Calculated properties

| Formula | Space group | Theory | Calculated bandgap energy [eV] |
|---|---|---|---|
| Ca3Hg3As2Sb | P-62m | DFT-r2SCAN | 0.0 |